Computed values

crystal	space group	case	method	remark	result
tetragonal TaNiAl2	I4/mmm, No. 139	-	SCAN	-	density of states within about 0.2 eV of the Fermi level 0.720 states/eV per atom; mean Fermi velocity 2.933 10⁵ m/s
trigonal CuBi2ScSe5	P3m1, No. 156	-	PBE	doubtful: it includes the strain energy of another functional's geometry	formation energy -0.64 eV/atom
hexagonal SiGe	P-6m2, No. 187	-1.6% biaxial strain in the (0001) plane	Tersoff (force field)	-	volume 20.8 Å³/atom
hcp Mn	-	-	r2SCAN	-	density of states within about 0.2 eV of the Fermi level 1.255 states/eV per atom
rhombohedral YAlO3	R-3c, No. 167	-	PBEsol	without LO-TO splitting	highest zone-center phonon 763 cm-1
MoS2	-	two-dimensional crystal, +1.2% biaxial strain in its plane	RPBE	-	hole mass (harmonic mean over directions) 1.803 m_e; energy relative to the unstrained cell 4.195 meV/atom; mean in-plane stress, positive in tension 1.825 N/m
orthorhombic KAuS	Cmcm, No. 63	-	LDA (VWN)	-	hole mass (harmonic mean over directions) 0.806 m_e
tetragonal CsKMgSe2	P-4m2, No. 115	-	r2SCAN	-	lattice constant a 4.854 Å; lattice constant c 7.263 Å; density 3.437 g/cm³; mean distance to the nearest neighbour 2.998 Å; shortest distance from K to its first shell of neighbours 3.359 Å; longest distance from K to its first shell of neighbours 3.432 Å